First-principles data

amorphous In-Ga-Zn oxide (In:Ga:Zn = 4:2:3), In atom (neighbours O at 2.08, 2.08, 2.10, 2.14 and 2.22 Å; nearest metal Zn at 2.97 Å; 3.18 Å from the defect) at interstitial H (charge 0; as H on metal; nearest metals Zn at 1.7 Å, In at 2.4 Å, Zn at 3.0 Å, In at 3.2 Å and Zn at 3.2 Å)
functional: LAK on r²SCAN geometries
remark: a learned potential made the glass; the structure isn't a minimum in HSE06; this form is never the stable one in HSE06
s-channel spin population in the atom's projector augmented-wave sphere: -0.001 electrons
on-site p spin magnetisation within the PAW radius: -0.002 electrons
d spin density integrated over the atom's PAW sphere: 0.000 electrons

*BHBr → *BH + *Br over Mo(321)
functional: rev-vdW-DF2
B-Br bond length in the transition state (breaking bond): 2.25 angstrom
imaginary frequency of the transition state (magnitude, rigid slab): 82 cm⁻¹
Bader charge on the adsorbate in the transition state (net): -0.87 e
zero-point vibrational energy correction to the forward reaction barrier: -0.02 eV

monoclinic hafnium oxide (space group P2_1/c), substitutional iridium on the hafnium site (Ir_Hf), spin-polarized, total moment 0 μB at charge state -1 and 1 μB at charge state -2
functional: HSE06
remark: a lower electronic state was found; one charge is never the lowest (negative U); from an extrapolated curve; such values missed their lab check
Franck–Condon shift dFC in charge state -2, from the geometry of charge state -1: 1.90 eV

an isolated pair of neutral Zn and Ta atoms, lowest electronic state found, relative to the separate atoms
functional: scalar-relativistic ωB97M-V
remark: not checked against measurements; lacks spin-orbit coupling, which matters here
interatomic potential energy U(r) at r = 1 Å: 158.9 eV
interatomic potential energy U(r) at r = 1.1 Å: 100.0 eV
interatomic potential energy U(r) at r = 1.2 Å: 63.94 eV
interatomic potential energy U(r) at r = 1.3 Å: 41.63 eV
interatomic potential energy U(r) at r = 1.4 Å: 27.63 eV
interatomic potential energy U(r) at r = 1.5 Å: 18.66 eV

gas-phase dissociative electron attachment e⁻ + RuCp(allyl)(CO) → RuCp(CO)⁻ + allyl
functional: B2GP-PLYP-D3(BJ)//ωB97X-D3(BJ)
remark: not checked against measurements
0 K thermochemical threshold energy: 2.57 eV

[VO3F]2− in water, tetrahedral geometry, singlet state
functional: ωB97M-V/SMD//B3LYP-D4 with 12 explicit outer waters
Σq_IAO(outer H2O): -0.54 e

low-density a-InGaZnO4 (ρ = 4.75 g/cm³), O atom (bonded to 2 Ga and 1 Zn; 2.99 Å from the defect) at an O vacancy (charge 0; the missing O was bonded to 3 In and 1 Ga; nearest metals In at 1.6 Å, In at 2.2 Å, In at 2.5 Å, Ga at 2.6 Å and Zn at 3.4 Å)
functional: HSE06 on r²SCAN geometries
remark: such values missed their lab check; a learned potential made the glass; the sign means little, as η is near 1
¹⁷O C_Q: 4.94 MHz

near-interface V_O in a Hf0.5Zr0.5O2/SiO2/Si(001) heterostructure, 0.1 Å into the amorphous SiO2 from interface 2, the first interface of SiO2 with Hf0.5Zr0.5O2, total charge 0, reaction: the O vacancy + H2 → 2 H on its cations
functional: HISS + transition-state theory with a kT/h prefactor
remark: one path at one site in one model; not checked against measurements
log10(kf/s⁻¹) with zero-point energy correction at 125 °C: 7.1
log10(kf/s⁻¹) with zero-point energy correction at 400 °C: 9.7
log10(k_rev/s⁻¹) with zero-point energy correction at 125 °C: -22.3
log10(k_rev/s⁻¹) with zero-point energy correction at 400 °C: -7.7

amorphous SiO2 with 4.1 OH per nm², C atom (in a molecule with no bond to the surface; bonded to H and 2 N; C-N 1.33 Å) of intact adsorbed 1,2,4-triazole, coverage 0.69 per nm²
functional: r²SCAN ΔSCF on r²SCAN+rVV10 geometries
remark: not checked against measurements; one small patch, and a learned potential made the glass; the surface is metastable, as it has a lower form
core-level C 1s binding-energy shift (relative to C bonded to H and 2 N in gaseous triazole, 1.32 and 1.34 Å from its heavy neighbours): 0.12 eV
initial-state part of the C 1s shift (relative to C bonded to H and 2 N in gaseous triazole, 1.32 and 1.34 Å from its heavy neighbours): 0.93 eV
final-state (screening) part of the C 1s shift (relative to C bonded to H and 2 N in gaseous triazole, 1.32 and 1.34 Å from its heavy neighbours): -0.81 eV

gas-phase reaction [MoF4]2 → 2 MoF4
functional: a collision-limit estimate on CCSD(T)//PBE0-D3(BJ)
remark: not checked against measurements; a ground state's spin is unsure
log10 k∞ (s⁻¹), upper bound, 200 °C: 6.5
log10 k∞ (s⁻¹), upper bound, 300 °C: 8.6
log10 k∞ (s⁻¹), upper bound, 400 °C: 10.0

Si_2O≡Si• center near the interface in model 2 of HfO2/SiO2 on Si(001), 0.5 Å into the Si from interface 4, the lower (001) face of Si against SiO2, total charge 0, reaction: Si• + H2 → Si-H + H
functional: RPBE + transition-state theory with a kT/h prefactor
remark: one path at one site in one model; the released atom ends up bonded, not free; the same calculation in HSE06 missed its lab check
log10(kf/s⁻¹) with zero-point energy correction at 125 °C: 1.5
log10(kf/s⁻¹) with zero-point energy correction at 400 °C: 6.4
log10(k_rev/s⁻¹) with zero-point energy correction at 125 °C: 3.5
log10(k_rev/s⁻¹) with zero-point energy correction at 400 °C: 7.6

amorphous gallium zinc oxide with an atomic Ga:Zn ratio of 5:1, Ga atom (neighbours O at 1.85, 1.87, 1.88 and 1.89 Å; nearest metal Ga at 2.89 Å; 3.44 Å from the defect) at an O vacancy (charge +1; the missing O was bonded to 3 Ga; nearest metals Ga at 1.8 Å, Ga at 1.9 Å, Ga at 2.5 Å, Zn at 3.1 Å and Ga at 3.4 Å)
functional: HSE06 on r²SCAN geometries
remark: a learned potential made the glass; this form is never the stable one in HSE06
s-channel spin population in the atom's projector augmented-wave sphere: 0.004 electrons
on-site p spin magnetisation within the PAW radius: 0.003 electrons
d spin density integrated over the atom's PAW sphere: 0.001 electrons